- polar orthorhombic (Pca21) ZrO2 with Sn on 3.12% of the cation sites, stress-free, one quasi-random Zr31SnO64 cell: r2SCAN+rVV10 mean net Bader charge of Sn 2.60 e, mean net Bader charge of Zr 2.69 e, mean net Bader charge of O -1.34 e